Relaxed structures from a DFT study of these cases:
- H in place of one Si atom in the top plane of the Si-terminated TaSi2(10-12) surface; H sits at the side of the vacancy
- H in place of one Si atom 0.4 Å below the Si-terminated TaSi2(10-12) surface; H sits at the side of the vacancy
- H in place of one Si atom 1.9 Å below the Si-terminated TaSi2(10-12) surface; H sits at the side of the vacancy
- H in place of one Si atom 4.2 Å below the Si-terminated TaSi2(10-12) surface; H sits at the side of the vacancy

They can include metastable forms, forms that only their symmetry keeps from distorting, and reference structures, such as a clean host or a free molecule. Many lattices were held, and may come from another functional. Learned potentials proposed many of the starting structures, and made any amorphous part.

A slab (1 H, 51 Si and 24 Ta atoms), relaxed in rev-vdW-DF2 with the first 24 atoms held:
76
Lattice="9.6002 0 0 0 10.607 0 0 0 23.9" pbc="T T F"
Si 1.147 6.573 5.538
Si 5.947 6.573 5.538
Si 3.547 10.157 5.5
Si 8.347 10.157 5.5
Si 2.4 2.47 5.988
Si 7.2 2.47 5.988
Si 3.654 5.536 6.361
Si 8.454 5.536 6.361
Ta 1.2 9.047 6.38
Ta 6 9.047 6.38
Ta 0 1.433 6.81
Ta 4.8 1.433 6.81
Ta 1.2 4.425 7.24
Ta 6 4.425 7.24
Si 3.654 7.937 7.259
Si 8.454 7.937 7.259
Si 2.4 0.395 7.632
Si 7.2 0.395 7.632
Si 3.547 3.315 8.12
Si 8.347 3.315 8.12
Si 1.147 6.899 8.082
Si 5.947 6.899 8.082
Si 0 9.819 8.569
Si 4.8 9.819 8.569
Si 1.254 2.263 8.926
Si 6.053 2.262 8.927
Ta 3.589 5.787 8.979
Ta 8.389 5.786 8.972
Ta 2.389 8.769 9.413
Ta 7.189 8.768 9.413
Ta 3.597 1.163 9.832
Ta 8.399 1.162 9.831
Si 1.244 4.67 9.822
Si 6.039 4.671 9.824
Si 4.791 7.747 10.218
Si 9.591 7.748 10.223
Si 1.131 0.049 10.72
Si 5.937 0.051 10.722
Si 3.547 3.649 10.702
Si 8.349 3.647 10.685
Si 7.18 6.568 11.147
Si 2.382 6.57 11.162
Ta 1.202 2.54 11.543
Ta 6 2.536 11.545
Si 3.645 9.634 11.559
Si 8.45 9.642 11.555
Ta 4.796 5.564 11.972
Ta 9.598 5.557 11.957
Si 3.648 1.444 12.443
Si 8.48 1.459 12.44
Ta 1.179 8.507 12.428
Ta 5.972 8.515 12.413
Si 2.365 4.51 12.814
Si 7.188 4.513 12.772
Si 1.171 0.376 13.322
Si 5.953 0.354 13.346
Si 3.519 7.407 13.301
Si 8.325 7.415 13.268
Si 4.835 3.272 13.774
Si 9.591 3.313 13.775
Ta 3.569 9.877 14.137
Ta 8.355 9.895 14.129
Si 1.187 6.37 14.277
Si 6.006 6.423 14.301
Ta 7.193 2.294 14.481
Ta 2.407 2.352 14.528
Ta 3.625 5.2 14.916
Ta 8.374 5.276 14.886
Si 5.998 8.907 15.059
Si 1.188 8.984 15.058
Si 0.122 1.223 15.369
Si 4.866 1.259 15.353
Si 6.011 4.343 15.72
Si 3.933 7.647 15.704
Si 8.705 7.702 15.663
H 2.657 3.764 15.853

A slab (1 H, 51 Si and 24 Ta atoms), relaxed in rev-vdW-DF2 with the first 24 atoms held:
76
Lattice="9.6002 0 0 0 10.607 0 0 0 23.9" pbc="T T F"
Si 1.147 6.573 5.538
Si 5.947 6.573 5.538
Si 3.547 10.157 5.5
Si 8.347 10.157 5.5
Si 2.4 2.47 5.988
Si 7.2 2.47 5.988
Si 3.654 5.536 6.361
Si 8.454 5.536 6.361
Ta 1.2 9.047 6.38
Ta 6 9.047 6.38
Ta 0 1.433 6.81
Ta 4.8 1.433 6.81
Ta 1.2 4.425 7.24
Ta 6 4.425 7.24
Si 3.654 7.937 7.259
Si 8.454 7.937 7.259
Si 2.4 0.395 7.632
Si 7.2 0.395 7.632
Si 3.547 3.315 8.12
Si 8.347 3.315 8.12
Si 1.147 6.899 8.082
Si 5.947 6.899 8.082
Si 0 9.819 8.569
Si 4.8 9.819 8.569
Si 1.249 2.26 8.935
Si 6.053 2.263 8.928
Ta 3.587 5.789 8.977
Ta 8.385 5.787 8.973
Ta 2.387 8.767 9.411
Ta 7.189 8.773 9.407
Ta 3.595 1.162 9.82
Ta 8.4 1.165 9.842
Si 1.242 4.663 9.83
Si 6.043 4.671 9.825
Si 9.588 7.748 10.213
Si 4.792 7.751 10.216
Si 1.139 0.054 10.744
Si 5.933 0.055 10.713
Si 3.546 3.651 10.691
Si 8.346 3.654 10.692
Si 2.376 6.572 11.149
Si 7.185 6.567 11.154
Ta 6.004 2.539 11.55
Si 3.639 9.637 11.546
Ta 1.209 2.544 11.556
Si 8.443 9.628 11.56
Ta 0.003 5.552 11.984
Ta 4.803 5.567 11.962
Si 3.643 1.436 12.411
Si 8.47 1.431 12.45
Ta 1.178 8.522 12.391
Ta 5.985 8.522 12.408
Si 2.379 4.527 12.781
Si 7.179 4.521 12.781
Si 5.901 0.365 13.309
Si 3.525 7.418 13.263
Si 8.337 7.419 13.274
Si 1.101 0.357 13.505
Si 0.001 3.253 13.814
Si 4.787 3.281 13.781
Ta 3.533 9.883 14.118
Ta 8.301 9.911 14.123
Si 1.18 6.419 14.308
Si 5.977 6.413 14.283
Ta 2.444 2.332 14.46
Ta 7.153 2.28 14.473
Ta 8.39 5.245 14.924
Ta 3.599 5.261 14.906
Si 1.176 8.922 15.026
Si 5.965 8.871 15.04
Si 4.814 1.288 15.342
H 8.039 0.79 15.378
Si 1.185 4.342 15.703
Si 5.961 4.335 15.704
Si 3.865 7.682 15.676
Si 8.632 7.71 15.679

A slab (1 H, 51 Si and 24 Ta atoms), relaxed in rev-vdW-DF2 with the first 24 atoms held:
76
Lattice="9.6002 0 0 0 10.607 0 0 0 23.9" pbc="T T F"
Si 1.147 6.573 5.538
Si 5.947 6.573 5.538
Si 3.547 10.157 5.5
Si 8.347 10.157 5.5
Si 2.4 2.47 5.988
Si 7.2 2.47 5.988
Si 3.654 5.536 6.361
Si 8.454 5.536 6.361
Ta 1.2 9.047 6.38
Ta 6 9.047 6.38
Ta 0 1.433 6.81
Ta 4.8 1.433 6.81
Ta 1.2 4.425 7.24
Ta 6 4.425 7.24
Si 3.654 7.937 7.259
Si 8.454 7.937 7.259
Si 2.4 0.395 7.632
Si 7.2 0.395 7.632
Si 3.547 3.315 8.12
Si 8.347 3.315 8.12
Si 1.147 6.899 8.082
Si 5.947 6.899 8.082
Si 0 9.819 8.569
Si 4.8 9.819 8.569
Si 1.249 2.257 8.925
Si 6.055 2.263 8.929
Ta 3.586 5.788 8.978
Ta 8.384 5.787 8.975
Ta 2.389 8.767 9.412
Ta 7.187 8.767 9.411
Ta 3.594 1.159 9.821
Ta 8.399 1.165 9.847
Si 1.239 4.663 9.828
Si 6.043 4.668 9.825
Si 9.587 7.748 10.215
Si 4.791 7.754 10.219
Si 1.139 0.048 10.741
Si 5.934 0.059 10.721
Si 3.548 3.647 10.686
Si 8.345 3.65 10.694
Si 2.375 6.574 11.147
Si 7.181 6.572 11.153
Ta 1.208 2.534 11.534
Si 8.446 9.634 11.543
Ta 6.007 2.545 11.555
Si 3.643 9.641 11.55
Ta -0.001 5.551 11.984
Ta 4.799 5.566 11.963
Si 3.645 1.429 12.409
Ta 1.179 8.524 12.393
Ta 5.993 8.529 12.423
Si 8.457 1.418 12.492
Si 2.37 4.511 12.773
Si 7.175 4.527 12.78
Si 3.523 7.428 13.262
Si 8.332 7.408 13.274
Si 5.945 0.374 13.355
Si 1.071 0.362 13.525
Si 0.04 3.233 13.738
Si 4.768 3.289 13.779
Ta 8.328 9.827 14.091
Ta 3.533 9.893 14.119
Si 1.167 6.433 14.304
Si 5.98 6.431 14.27
Ta 2.452 2.306 14.462
Ta 7.129 2.406 14.498
Ta 3.573 5.298 14.895
Ta 8.377 5.124 14.962
Si 1.165 8.91 15.033
Si 5.982 8.924 15.075
Si 4.864 1.278 15.361
Si 1.236 4.337 15.664
Si 5.845 4.42 15.725
Si 8.661 7.636 15.691
Si 3.873 7.722 15.674
H 8.286 3.359 15.806

A slab (1 H, 51 Si and 24 Ta atoms), relaxed in rev-vdW-DF2 with the first 24 atoms held:
76
Lattice="9.6002 0 0 0 10.607 0 0 0 23.9" pbc="T T F"
Si 1.147 6.573 5.538
Si 5.947 6.573 5.538
Si 3.547 10.157 5.5
Si 8.347 10.157 5.5
Si 2.4 2.47 5.988
Si 7.2 2.47 5.988
Si 3.654 5.536 6.361
Si 8.454 5.536 6.361
Ta 1.2 9.047 6.38
Ta 6 9.047 6.38
Ta 0 1.433 6.81
Ta 4.8 1.433 6.81
Ta 1.2 4.425 7.24
Ta 6 4.425 7.24
Si 3.654 7.937 7.259
Si 8.454 7.937 7.259
Si 2.4 0.395 7.632
Si 7.2 0.395 7.632
Si 3.547 3.315 8.12
Si 8.347 3.315 8.12
Si 1.147 6.899 8.082
Si 5.947 6.899 8.082
Si 0 9.819 8.569
Si 4.8 9.819 8.569
Si 6.05 2.262 8.928
Si 1.239 2.257 8.954
Ta 3.595 5.782 8.971
Ta 8.393 5.784 8.977
Ta 2.387 8.775 9.405
Ta 7.187 8.772 9.402
Ta 3.587 1.16 9.822
Ta 8.395 1.163 9.839
Si 1.25 4.66 9.827
Si 6.046 4.663 9.826
Si 4.791 7.751 10.214
Si 9.583 7.766 10.198
Si 5.929 0.05 10.715
Si 1.138 0.059 10.744
Si 3.533 3.647 10.702
Si 8.373 3.646 10.731
Si 2.393 6.574 11.136
Si 7.175 6.572 11.144
Si 3.644 9.634 11.542
Si 8.449 9.639 11.54
Ta 1.204 2.532 11.592
Ta 6.011 2.532 11.551
Ta 0.013 5.609 11.933
Ta 4.796 5.559 11.961
Si 3.656 1.42 12.403
Ta 1.186 8.509 12.377
Ta 5.99 8.522 12.418
Si 8.458 1.431 12.462
Si 2.348 4.521 12.794
Si 7.155 4.517 12.774
Si 5.933 0.351 13.32
Si 3.537 7.419 13.265
Si 8.329 7.404 13.266
Si 1.106 0.341 13.473
H 9.485 4.495 13.517
Si 4.765 3.305 13.764
Ta 8.339 9.84 14.085
Ta 3.543 9.883 14.113
Si 9.584 2.783 14.335
Si 5.992 6.43 14.275
Si 1.211 6.457 14.322
Ta 7.079 2.325 14.444
Ta 2.466 2.291 14.463
Ta 8.434 5.198 14.901
Ta 3.606 5.282 14.91
Si 1.2 8.921 15.025
Si 6.006 8.955 15.075
Si 4.866 1.235 15.345
Si 1.262 4.375 15.748
Si 5.954 4.379 15.699
Si 3.956 7.707 15.675
Si 8.686 7.667 15.652

A slab (1 H, 51 Si and 24 Ta atoms), relaxed in rev-vdW-DF2 with the first 24 atoms held:
76
Lattice="9.6002 0 0 0 10.607 0 0 0 23.9" pbc="T T F"
Si 1.147 6.573 5.538
Si 5.947 6.573 5.538
Si 3.547 10.157 5.5
Si 8.347 10.157 5.5
Si 2.4 2.47 5.988
Si 7.2 2.47 5.988
Si 3.654 5.536 6.361
Si 8.454 5.536 6.361
Ta 1.2 9.047 6.38
Ta 6 9.047 6.38
Ta 0 1.433 6.81
Ta 4.8 1.433 6.81
Ta 1.2 4.425 7.24
Ta 6 4.425 7.24
Si 3.654 7.937 7.259
Si 8.454 7.937 7.259
Si 2.4 0.395 7.632
Si 7.2 0.395 7.632
Si 3.547 3.315 8.12
Si 8.347 3.315 8.12
Si 1.147 6.899 8.082
Si 5.947 6.899 8.082
Si 0 9.819 8.569
Si 4.8 9.819 8.569
Si 6.048 2.26 8.931
Si 1.241 2.259 8.954
Ta 3.6 5.783 8.969
Ta 8.392 5.779 8.97
Ta 2.385 8.775 9.407
Ta 7.185 8.777 9.405
Ta 3.586 1.163 9.829
Ta 8.396 1.161 9.847
Si 1.253 4.667 9.822
Si 6.046 4.661 9.823
Si 4.786 7.751 10.207
Si 9.576 7.752 10.204
Si 5.921 0.046 10.729
Si 1.13 0.057 10.733
Si 8.393 3.638 10.717
Si 3.539 3.658 10.698
Si 2.396 6.574 11.133
Si 7.181 6.561 11.145
Ta 5.996 2.537 11.541
Si 3.649 9.635 11.55
Ta 1.228 2.521 11.574
Si 8.438 9.653 11.563
Ta 0.007 5.613 11.925
Ta 4.807 5.57 11.96
Si 3.671 1.434 12.428
Ta 1.167 8.498 12.385
Ta 5.975 8.501 12.397
Si 8.403 1.474 12.45
Si 2.325 4.543 12.782
Si 7.264 4.464 12.77
Si 3.515 7.408 13.266
Si 8.322 7.384 13.258
Si 1.226 0.307 13.386
Si 5.955 0.317 13.385
Si 4.772 3.329 13.756
Ta 8.35 9.827 14.122
Ta 3.557 9.867 14.127
Si 1.182 6.401 14.268
Si 6.021 6.4 14.278
Ta 2.366 2.42 14.425
Ta 7.075 2.334 14.474
H 0.772 3.586 14.482
Si 9.474 1.623 14.852
Ta 8.438 5.138 14.912
Ta 3.608 5.278 14.909
Si 1.16 8.846 15.035
Si 6.008 8.85 15.043
Si 4.74 1.339 15.304
Si 5.954 4.372 15.711
Si 8.584 7.602 15.658
Si 3.852 7.716 15.675
Si 1.248 4.47 15.833

A slab (1 H, 51 Si and 24 Ta atoms), relaxed in rev-vdW-DF2 with the first 24 atoms held:
76
Lattice="9.6002 0 0 0 10.607 0 0 0 23.9" pbc="T T F"
Si 1.147 6.573 5.538
Si 5.947 6.573 5.538
Si 3.547 10.157 5.5
Si 8.347 10.157 5.5
Si 2.4 2.47 5.988
Si 7.2 2.47 5.988
Si 3.654 5.536 6.361
Si 8.454 5.536 6.361
Ta 1.2 9.047 6.38
Ta 6 9.047 6.38
Ta 0 1.433 6.81
Ta 4.8 1.433 6.81
Ta 1.2 4.425 7.24
Ta 6 4.425 7.24
Si 3.654 7.937 7.259
Si 8.454 7.937 7.259
Si 2.4 0.395 7.632
Si 7.2 0.395 7.632
Si 3.547 3.315 8.12
Si 8.347 3.315 8.12
Si 1.147 6.899 8.082
Si 5.947 6.899 8.082
Si 0 9.819 8.569
Si 4.8 9.819 8.569
Si 1.249 2.25 8.933
Si 6.046 2.263 8.933
Ta 3.597 5.782 8.966
Ta 8.402 5.782 8.962
Ta 2.393 8.78 9.398
Ta 7.178 8.772 9.357
Ta 3.594 1.15 9.825
Ta 8.387 1.198 9.793
Si 1.246 4.665 9.818
Si 6.061 4.676 9.826
Si 4.793 7.759 10.212
Si 9.542 7.824 10.25
Si 1.025 0.001 10.738
Si 6.015 0.038 10.718
Si 8.355 3.648 10.695
Si 3.552 3.65 10.688
Si 2.377 6.567 11.119
Si 7.199 6.63 11.127
Ta 1.213 2.533 11.531
Ta 6.003 2.54 11.548
Si 3.641 9.642 11.538
Ta 0.007 5.556 11.959
Ta 4.806 5.569 11.961
H 7.696 9.554 12.32
Si 3.646 1.43 12.405
Si 8.442 1.368 12.396
Ta 1.215 8.472 12.417
Ta 5.975 8.531 12.421
Si 2.377 4.511 12.775
Si 7.175 4.523 12.766
Si 8.365 7.441 13.222
Si 1.119 0.31 13.291
Si 3.504 7.402 13.269
Si 5.909 0.372 13.356
Si 9.567 3.263 13.741
Si 4.776 3.277 13.781
Ta 3.528 9.875 14.12
Ta 8.319 9.862 14.091
Si 1.177 6.428 14.293
Si 5.983 6.424 14.282
Ta 2.365 2.286 14.449
Ta 7.172 2.314 14.47
Ta 8.392 5.245 14.896
Ta 3.593 5.251 14.912
Si 1.167 8.91 15.062
Si 6 8.889 15.056
Si 0.025 1.264 15.277
Si 4.816 1.286 15.337
Si 1.16 4.33 15.664
Si 5.963 4.349 15.687
Si 3.888 7.686 15.667
Si 8.663 7.676 15.654

A slab (1 H, 51 Si and 24 Ta atoms), relaxed in rev-vdW-DF2 with the first 24 atoms held:
76
Lattice="9.6002 0 0 0 10.607 0 0 0 23.9" pbc="T T F"
Si 1.147 6.573 5.538
Si 5.947 6.573 5.538
Si 3.547 10.157 5.5
Si 8.347 10.157 5.5
Si 2.4 2.47 5.988
Si 7.2 2.47 5.988
Si 3.654 5.536 6.361
Si 8.454 5.536 6.361
Ta 1.2 9.047 6.38
Ta 6 9.047 6.38
Ta 0 1.433 6.81
Ta 4.8 1.433 6.81
Ta 1.2 4.425 7.24
Ta 6 4.425 7.24
Si 3.654 7.937 7.259
Si 8.454 7.937 7.259
Si 2.4 0.395 7.632
Si 7.2 0.395 7.632
Si 3.547 3.315 8.12
Si 8.347 3.315 8.12
Si 1.147 6.899 8.082
Si 5.947 6.899 8.082
Si 0 9.819 8.569
Si 4.8 9.819 8.569
Si 1.246 2.253 8.933
Si 6.041 2.263 8.934
Ta 3.589 5.782 8.968
Ta 8.39 5.78 8.97
Ta 2.387 8.775 9.399
Ta 7.198 8.806 9.399
Ta 8.374 1.148 9.832
Ta 3.579 1.152 9.828
Si 1.234 4.664 9.826
Si 6.054 4.669 9.83
Si 4.784 7.747 10.207
Si 9.549 7.784 10.249
Si 1.092 0.032 10.738
Si 3.553 3.648 10.691
Si 8.355 3.641 10.705
H 8.157 10.009 10.674
Si 5.935 0.027 10.758
Si 2.372 6.559 11.129
Si 7.188 6.629 11.136
Ta 1.216 2.532 11.541
Ta 6.012 2.525 11.545
Si 3.631 9.64 11.54
Ta 4.806 5.574 11.971
Ta 9.593 5.562 11.983
Si 8.447 1.312 12.434
Si 3.658 1.43 12.417
Ta 1.226 8.484 12.408
Ta 5.895 8.48 12.436
Si 2.372 4.511 12.783
Si 7.173 4.514 12.775
Si 8.363 7.597 13.109
Si 1.109 0.32 13.327
Si 6.033 0.327 13.324
Si 3.489 7.395 13.283
Si 4.79 3.285 13.785
Si 9.568 3.254 13.753
Ta 3.546 9.87 14.107
Ta 8.349 9.911 14.238
Si 1.162 6.437 14.306
Si 5.983 6.429 14.311
Ta 2.381 2.294 14.456
Ta 7.182 2.33 14.489
Ta 3.589 5.249 14.915
Ta 8.392 5.249 14.888
Si 1.177 8.892 15.042
Si 5.971 8.886 15.077
Si 0.046 1.31 15.338
Si 4.854 1.255 15.282
Si 8.525 7.667 15.593
Si 1.164 4.334 15.668
Si 5.967 4.355 15.701
Si 3.892 7.681 15.689
